DFT results

According to rev-vdW-DF2//r²SCAN+rVV10, an inhibitor layer of trichloro(propyl)silane (bound by Si(nPr)Cl3 + H* → SiC3H7Cl2* + HCl) on amorphous SiO2 with 4.1 OH per nm² (1.45 nm² cell) (remark: r2SCAN+rVV10 missed its lab check on layers' densities and losses; one patch of a glass that a learned potential made; the slab has a lower form; this layer may not form) has a saturation coverage, until sites run out or further molecules gain over 0.5 eV less than the first of 2.1 molecules per nm². According to r²SCAN, an O atom (bonded to 2 Ga and 1 Zn; 3.85 Å from the defect) at an O vacancy (charge +2; the missing O was bonded to 1 Ga and 2 Zn; nearest metals Ga at 2.0 Å, Ga at 3.0 Å, Zn at 3.0 Å, Zn at 3.0 Å and Ga at 3.1 Å) in amorphous InGaZnO4 (cooled at 270 K/ps) (remark: not checked against measurements; a learned potential made the glass; includes a lasting rearrangement of the glass; without the cell's charged background, about 0.2 eV higher per unit of positive charge; with the core hole its sign may differ) has an initial-state contribution to the O 1s binding energy shift from the average over O atoms in the defect-free film of 0.45 eV and an initial-state chemical shift of the O 1s XPS binding energy from the same atom's defect-free value of 0.20 eV. At the harmonic transition-state theory on rev-vdW-DF2 level, cleavage of CH4* into CH3* and H* on Rh(111) with 7.9 CH3 per nm² preadsorbed (in-plane cell area 1.01 nm²) (remark: this method missed its lab check on clean surfaces' barriers; the layer rearranges into a higher form than its reference, and a lower one may exist; the barrier may be too high, as the path starts above the reactants' lowest state; the search may have missed a lower arrangement of the layer) shows a log10 kb (s⁻¹ per site, unit coverages) at 300 °C of 10.5. According to optB88-vdW//rev-vdW-DF2, the reaction 14/3 RhAl(s) + [RhCl(PF3)2]2(g) → 2/3 AlCl3(s) + 4 AlF3(s) + 28/9 Rh2P(s) + 4/9 RhP2(s) (remark: this method missed its lab check, putting depositions too far uphill) has an electronic energy change of the reaction, ΔE of -21.25 eV, a Gibbs free energy of reaction at 200 °C and 1 bar partial pressure of each gas of -19.42 eV, a Gibbs free energy of reaction at 300 °C and 1 bar partial pressure of each gas of -19.04 eV and a Gibbs free energy of reaction at 400 °C and 1 bar partial pressure of each gas of -18.67 eV. At the rev-vdW-DF2//r²SCAN+rVV10 level, the reaction Y(CH3)2* + F* + Al(CH3)3(g) → Y(CH3)3* + AlF(CH3)2(g) at a top Y atom (originally bonded to 8 F) on (010) surface of YF3 (surface area of 1.66 nm² per cell) (remark: not checked against measurements) shows a reaction energy of the ligand's uptake of 1.68 eV. According to rev-vdW-DF2//r²SCAN+rVV10, the reaction Hf(MeCp)2Me(OMe) → Hf(MeCp)2(OMe)* + Me* (Hf(MeCp)2Me(OMe) = methoxo(methyl)bis(methylcyclopentadienyl)hafnium) on hydroxylated (-111) surface of monoclinic ZrO2, with 4.5 bridging OH groups per nm² (A = 1.33 nm² per cell) (remark: not checked against measurements) has a reaction energy from the separated reactants to the adsorbed products of -1.05 eV. At the r²SCAN+rVV10//rev-vdW-DF2 level, the reaction iPr-dad* → CH3CH(CH3)NCHCH* + CH3CH(CH3)N* on Si-terminated NiSi2(111) (iPr-dad: 1,4-diisopropyl-1,4-diazabutadiene) (remark: the same calculation in rev-vdW-DF2 missed its lab check) shows an activation barrier relative to the adsorbed reactant of 1.55 eV and an energy of the activated complex relative to the reactant in the gas phase of -1.44 eV. According to HSE06, K on Hf's site in HfO2 (space group P42/nmc) (remark: this charge state isn't settled) has a shortest K–O bond length, q = +1 of 2.34 Å, an off-center displacement of K (charge state +1) of 0.12 Å, a shortest K–O bond length, q = 0 of 2.31 Å, an off-center displacement of K (charge state 0) of 0.19 Å, a shortest K–O bond length, q = -3 of 2.44 Å and an off-center displacement of K (charge state -3) of 0.00 Å. At the r²SCAN ΔSCF level, a platinum-for-tin substitution in rutile SnO2 (charge 0, atom: O with 1 Pt at 2.03 Å and 2 Sn at 2.07 Å, 2.0 Å from the defect) (remark: such values missed their lab check) shows an O 1s BE shift vs. pristine crystal of 0.07 eV, an initial-state component of the oxygen 1s XPS chemical shift, referenced to the defect-free host of 0.33 eV and a final-state contribution to the O 1s core-level shift relative to the perfect crystal of -0.26 eV. According to transition-state theory on r²SCAN+rVV10, the reaction GeCl4(g) → GeCl3* + Cl* (dissociative adsorption) at two neighbouring rebonded atoms at a step's foot (bare Si and bare Si) on H-covered Si(001)-(2×1) with rebonded SB step edges, apart from the reacting sites (A = 4.73 nm² per surface cell) (remark: this method missed its lab check on barriers; a lower path may exist) has a log10 r (r in s⁻¹ per free site), from the gas phase at 1 Torr and 400 °C of 3.3, a log10 r (r in s⁻¹ per free site), from the gas phase at 1 Torr and 600 °C of 3.0, a log10 r (r in s⁻¹ per free site), from the gas phase at 1 Torr and 800 °C of 2.9, a log10 r (r in s⁻¹ per free site), from the gas phase at 1 Torr and 1000 °C of 2.8, a log k (base 10, s⁻¹) referenced to the adsorbed state, T = 400 °C of 11.5 and a log k (base 10, s⁻¹) referenced to the adsorbed state, T = 600 °C of 11.7. According to ωB97M-V/C-PCM//B3LYP-D4, the aqueous-phase reaction SiH2(OH)-Si(SiH3)2GeH3 + F⁻ (Si–Si cleavage, SiGe cluster model) (with 3 extra explicit water molecules and 1 M etchant, via an associative route) (remark: this method missed its lab check) has an activation free energy at 25 °C (largest rise from the reactants or any earlier minimum) of 31.7 kJ mol⁻¹ and a log₁₀(k_TST/s⁻¹) per bond (25 °C, [etchant] = 1 M) of 7.2. At the PBEsol ΔSCF on r²SCAN+rVV10 geometries level, a Ti atom (in Cl2Ti; bonded to 2 Cl, and to 2 O and Mo of the surface) of reacted TiCl4 (split into Cl2Ti (on Mo and O) and 2 × Cl (on Mo)) on Mo(110) with one threefold-site O atom per two top-layer Mo atoms (2×1 periodicity) (surface concentration Γ = 0.89 nm⁻²) (remark: not checked against measurements; other products may be lower; less sure for a transition metal in a compound) shows a XPS chemical shift of Ti 2p3/2 vs. Ti bonded to 4 Cl in TiCl4(g) (adsorbate-free surface work function added) of -3.96 eV.